Calculated properties

At the rev-vdW-DF2 level, the band of the O-H stretch of weakly hydrogen-bonded OH bonded to Si (the higher in wavenumber of 2 such; 2 modes per cell) at the reacting site before the step O-SiMe3* + BCl3 → O-BCl2* + SiMe3Cl (earlier: SiMe3(NMe2) binds at O-H and loses NMe2 as HNMe2) on α-cristobalite SiO2(101) with 4.9 single silanols per nm² (1.6 nm² cell) (remark: not checked against measurements) shows an IR intensity per cell with the field normal to the surface of 1.0 km/mol.